Calculated properties

We ran r2SCAN+U on Na3CoO3 (P-1) and found that its energy offset ΔE to the next same-spin valence band is 0.08 eV. We ran r²SCAN on Y6As5Se (C2/m) and found that its enthalpy of formation is -1.90 eV per atom. When Sr2CuRh3O8 (Cm) is calculated with HSE, the highest Cu on-site moment magnitude within atom-centered spheres is 0.67 μB, the highest Rh on-site moment magnitude within atom-centered spheres is 0.48 μB and the highest O on-site moment magnitude within atom-centered spheres is 0.11 μB. When TiIr4Al5 (P4/mmm) is calculated with r²SCAN, the density of states at the Fermi energy including spin-orbit interaction is 0.21 per eV per atom and the cohesive energy per atom with spin-orbit coupling (SOC) is 5.71 eV per atom. We ran r²SCAN on Ba2Sr2Au3 (I213) and found that its interband contribution to ε_2 at 0.5 eV is 55, its interband contribution to ε_2 at 0.75 eV is 44, its interband contribution to ε_2 at 1 eV is 30, its interband contribution to ε_2 at 1.25 eV is 27, its interband contribution to ε_2 at 1.5 eV is 22 and its interband contribution to ε_2 at 2 eV is 7.5. We ran HSE on SrLaI4 (C2/c) and found that its calculated band gap is 0.00 eV. We ran r²SCAN on SrY2Zn6 (P6/mmm) and found that its D(E_F) is 0.81 per eV per atom. When ScMgHf2 (P4mm) is calculated with r²SCAN, the calculated band gap is 0.00 eV. We ran r2SCAN+rVV10 on TaSe2 (P-6m2) and found that its magnitude of m_s(Ta) with SOC is 0.27 μB and its net spin magnetisation including spin-orbit coupling is 0.53 μB per formula unit. We ran r2SCAN+rVV10 on ordered Cs1.5Rb0.5KAs (P3m1) and found that its effective mass of electrons in the (001) plane is 0.21 m_e and its electron m* (∥ c) is 0.20 m_e. We ran r2SCAN+U on V2O3 (P1) and found that its enthalpy of formation is -2.45 eV per atom. Measurements on V2O3 (hexagonal, R-3c) find a formation enthalpy of -1218.8 kJ/mol (298 K). We ran HSE on Co4NiPt (P6/mmm) and found that its calculated band gap is 0.00 eV. When Hf4TaZn3 (P4/mmm) is calculated with r²SCAN, the ⟨V_Bader⟩(Hf) is 16.7 Å3, the ⟨V_Bader⟩(Ta) is 23.3 Å3 and the ⟨V_Bader⟩(Zn) is 19.1 Å3. We ran r²SCAN on Sr3Zn8 (Immm) and found that its interband contribution to ε_2 at 0.5 eV is 83, its interband contribution to ε_2 at 0.75 eV is 48, its interband contribution to ε_2 at 1 eV is 33, its interband contribution to ε_2 at 1.25 eV is 25, its interband contribution to ε_2 at 1.5 eV is 21 and its interband contribution to ε_2 at 2 eV is 9.0. We ran r²SCAN on V6IrAl (Amm2) and found that its interband contribution to ε_2 at 3 eV is 27 and its interband contribution to ε_2 at 5 eV is 9.6. We ran r²SCAN on LiTlTeS3 (Cmcm) and found that its absorption cross section per unit volume of a small sphere in water from 400 to 700 nm is 9.7 μm²/μm³ and its absorption cross section per unit volume of a small sphere in water from 700 to 1350 nm is 4.4 μm²/μm³. We ran r2SCAN+rVV10 on KNaThCl6 (P-31c) and found that its chlorine electric field gradient (V_zz) is 2.66 ×10²¹ V/m², its η_Q(Cl) is 0.72, its magnitude of the Cl quadrupole coupling constant is 5.25 MHz and its frequency of the uppermost Cl NQR line is 2.84 MHz. When Nb2Co2Al (P4/mbm) is calculated with r²SCAN, the Nb 4d projected DOS at the Fermi level (states/eV per Nb atom) is 0.51, the Co 3d projected DOS at the Fermi level (states/eV per Co atom) is 0.42 and the Al 3p projected DOS at the Fermi level (states/eV per Al atom) is 0.27. When MgCoCu (Imma) is calculated with r²SCAN, the maximum sphere-projected spin moment is 1.67 μB and the total energy of the lowest non-AM ordering minus that of the lowest AM ordering is -247 meV per magnetic atom. We ran r²SCAN on NbNiIn (I4mm) and found that its CIE L* is 78, its a* is -3, its b* coordinate in CIELAB colour space is 3 and its chroma C* is 5. We ran r²SCAN on CaThSi2O7 (C2) and found that its ⟨V_Bader⟩(Ca) is 12.4 Å3, its ⟨V_Bader⟩(Th) is 18.8 Å3, its ⟨V_Bader⟩(Si) is 2.8 Å3 and its ⟨V_Bader⟩(O) is 16.5 Å3. We ran r²SCAN on Ni4Zn3 (R-3) and found that its Ni 3d orbital occupancy per atom is 9.0, its nickel 3d band centre (filled states only, Fermi level at zero) is -1.82 eV, its Zn 3d orbital occupancy per atom is 10 and its zinc 3d band centre (filled states only, Fermi level at zero) is -7.44 eV. When La6CoIr2 (P21/c) is calculated with r²SCAN, the free-carrier plasma frequency is 2.01 eV, the root-mean-square Fermi velocity is 2.07 ×10⁵ m/s, the product of electrical resistivity ρ and carrier mean free path λ is 27.5 ×10⁻¹⁶ Ω m², the minimum plasma energy ħω_p is 1.94 eV, the maximum plasma energy ħω_p is 2.06 eV and the ρ_0λ along the best axis is 26.1 ×10⁻¹⁶ Ω m². We ran r²SCAN on Y3Pd3Ga (C2/m) and found that its free-carrier plasma frequency is 3.08 eV, its root-mean-square Fermi velocity is 3.44 ×10⁵ m/s, its product of electrical resistivity ρ and carrier mean free path λ is 19.5 ×10⁻¹⁶ Ω m², its minimum plasma energy ħω_p is 2.05 eV, its maximum plasma energy ħω_p is 3.83 eV and its ρ_0λ along the best axis is 12.4 ×10⁻¹⁶ Ω m².